Simulation summary

When an ultrathin sheet of Sb6S2Se2Te5 [C2/m] (2 monolayers) is calculated with DFT-LDA, the ionisation energy is 5.2 eV. When the (110) surface of ScHfN2 [P4/mmm] (11.2 Å film) is calculated with HSE06 hybrid DFT, the average DOS within approximately ±0.2 eV of the Fermi level is 0.227 states/eV per atom. When Al2In2PSbAs2 [Cmm2] is calculated with HSE06 hybrid DFT, the G_Hill is 35.07 GPa, the Young's modulus (Voigt–Reuss–Hill average) is 89.11 GPa, the ΔH_mix relative to In2Al2PAs3 (Cmm2) and In2Al2PSb3 (Cmm2) is 18.95 meV/atom, the Poisson's ratio (Voigt–Reuss–Hill average) is 0.270, the Vickers hardness (empirical model) is 5.296 GPa and the longitudinal sound velocity vl (polycrystalline) is 4.908 km/s. We ran r2SCAN+D3(BJ)-ATM+SOC on a neutral S-on-Se antisite defect (SSe) (site 1 of 9) in MoTa4SSe9 [R3m] (45 atoms per supercell) and found that its average DOS within approximately ±0.4 eV of the Fermi level is 0.497 states/eV per atom.